First-principles data

| Compound | Symmetry | System | Theory | Remark | Result |
|---|---|---|---|---|---|
| alpha-Al<sub>2</sub>O<sub>3</sub> | - | Ru interstitial, q = +2 | DFT-r2SCAN | such values missed their lab check, which had only other elements | initial-state Al 2p core-level binding-energy shift relative to the perfect crystal, averaged over 2 atoms 2.3 Å from the defect center 1.13 eV; initial-state Al 2p core-level binding-energy shift relative to the perfect crystal, averaged over 6 atoms 2.9 Å from the defect center 0.86 eV |
| wurtzite AlN | P63mc | Ir on Al's site, charge +2 | DFT-r2SCAN | such values missed their lab check, which had only other elements | initial-state Al 2p core-level binding-energy shift relative to the perfect crystal, averaged over 3 atoms 3.0 Å from the defect center 1.09 eV; initial-state Al 2p core-level binding-energy shift relative to the perfect crystal, averaged over 6 atoms 3.2 Å from the defect center 1.06 eV; Al 2p initial-state CLS (binding-energy scale, perfect-crystal reference) of one atom at a distance of 3.3 Å from the defect centre 0.99 eV |